Calculated properties

compound & system & theory & remark & result \\
\hline
c-Si & substitutional Y impurity (Y$_\text{Si}$), net charge +1, off-centre Y in the optimised geometry & r2SCAN meta-GGA & rough, as its electronic state depends on the k-points; sensitive to a small gap between the defect's levels & stretching force constant between Y and Si (the 2 nearest Si among the neighbors of Y and of its starting site) 6.3 eV/Å²; stretching force constant between Y and Si (the 3rd to 4th nearest Si among the neighbors of Y and of its starting site) 4.8 eV/Å² \\
gaseous MoCp(allyl)(CO)2 & name: (allyl)dicarbonyl(cyclopentadienyl)molybdenum & ωB97X-D3(BJ) & - & zero-point energy 4.770 eV \\
single Ir atom on freestanding pristine monolayer 1H-MoS$_2$ & - & RPBE on r²SCAN+rVV10 geometries & the same calculation in r2SCAN+rVV10 missed its lab check & binding energy (at its deepest site, against the free atom, positive if bound) 2.45 eV; energy relative to the free atom (at the transition state for passing through) 1.13 eV \\
the gas-phase ligand exchange TiF4 + Al(CH3)2Cl → TiClF3 + Al(CH3)2F & - & PW6B95-D3(BJ)//ωB97X-D3(BJ) & not checked against measurements & reaction enthalpy at 298 K 2.1 kJ/mol \\
gas-phase dissociation Se(SiMe3) → Se + SiMe3 & - & B2GP-PLYP-D3(BJ)//ωB97X-D3(BJ) & not checked against measurements & bond dissociation energy at 0 K 3.42 eV \\
adsorbate-free TiN(100) versus a-Si$_3$N$_4$ with coverages of 4.3 NH$_2$ nm⁻² and 4.3 NH nm⁻² & initial uptake of RuO4 after the inhibitor benzotriazole (100 Pa; a full layer wherever it stays), 10 Pa precursor partial pressure & transition-state theory on rev-vdW-DF2//r²SCAN+rVV10 (no better than guessing on published processes) & this method missed its lab check on sticking probabilities; first steps on ideal surfaces, not a film's selectivity; one patch of a glass that a learned potential made; the limits are for a further step that takes 1 s or no time; the slab has a lower form; this approach missed its lab check on selectivity; uptake on Si3N4 may be too low; uptake on TiN(100) is rough & lower limit of log10 of the uptake rate on TiN(100) over that on Si3N4 (350 °C) 0.5; upper limit of log10 of the uptake rate on TiN(100) over that on Si3N4 (350 °C) 2.3 \\
ZrO$_2$ (Pca2₁) doped with Ge at 6.25% of the cation sublattice & biaxially strained (-1%) (001) film, single Zr$_{30}$Ge$_2$O$_{64}$ SQS, coherent polarization reversal by exchange of the polar and nonpolar spacer layers & r²SCAN+rVV10 & - & volume per cation site (at the transition state) 33.37 Å³; calculated band gap (at the transition state) 4.5 eV \\
gas-phase dissociative electron attachment e⁻ + SnCl3(NHMe) → SnCl3⁻ + NHMe & - & ωB97M-V//ωB97X-D3(BJ) & not checked against measurements & thermochemical threshold energy at 0 K -1.36 eV \\